First-principles data

Within hybrid DFT (HSE06), near-interface V_O in a ZrO₂/SiO₂/Si(001) heterostructure (2.2 Å into the amorphous SiO2 from interface 1, the upper (001) face of Si against SiO2, at a site bonded to 2 Si) (remark: one site in one model; not converged with the cell's size; this method missed its lab check) is found to have a spacing of the (q/q−1) and (q+1/q) charge transition levels, U_eff = ε(q/q−1) − ε(q+1/q), at q = +1 of -0.12 eV. 4L WSe₂ (AbA/BcB/CbC/AcA) (sites lettered from the bottom, anions in capitals) was studied in r2SCAN+rVV10 (remark: not checked against measurements), where its interlayer binding energy per interface equals 22.04 meV/Å^2, its Δφ (electrostatic potential in vacuum, above minus below) equals 0.0 mV and its out-of-plane 2D polarization (positive upward) equals 0.000 pC/m. Within ωB97M-V//ωB97X-D3(BJ), gaseous HfI(NMe2)3 (name: tris(dimethylamido)iodohafnium) is found to have a N 2p contribution to the orbital from which the electron is removed in vertical ionisation of 65 %, a H 1s contribution to the orbital from which the electron is removed in vertical ionisation of 16 %, a Hf 5d contribution to the orbital from which the electron is removed in vertical ionisation of 8 %, an I 5p contribution to the orbital from which the electron is removed in vertical ionisation of 6 % and a root-mean-square orbital radius r_rms of the electron removed by vertical ionization of 1.8 angstrom. An In atom (with a share of the trapped electrons; neighbours O at 2.17, 2.19, 2.22 and 2.29 Å; nearest metal In at 2.97 Å; 3.59 Å from the defect) at interstitial H (charge -1; as a hydroxyl; nearest metals In at 2.4 Å, In at 2.6 Å, In at 2.7 Å, In at 2.8 Å and Ga at 3.1 Å) in non-crystalline In-Ga oxide of metal composition In:Ga = 2:1 was studied in DFT (r2SCAN) (remark: such values missed their lab check, which had only other elements; a learned potential made the glass; metals trap two of the electrons, and in HSE06 such forms are almost never as stable as charge +1; the sign means little, as η is near 1), where its ¹¹⁵In quadrupolar coupling constant C_Q equals 101 MHz and its quadrupolar asymmetry parameter ηQ equals 0.93.